DFT results

SrPt2CuSi2(10-10) surface (space group No. 164), thickness t = 14.4 Å / r2SCAN meta-GGA / surface energy 1.64 J/m²
Ni7In3(100) surface (space group No. 12), thickness t = 19.5 Å / PET-OMat-S (machine-learned potential) / surface energy 1.26 J/m²
Sb2Se3 (space group P21/m), (010) surface, 8.0 Å film / DFT (PBEsol) / surface energy 0.27 J/m²
Sr2Pt4Si3(100) surface (space group No. 119), thickness t = 8.3 Å / r2SCAN meta-GGA / surface energy 1.13 J/m²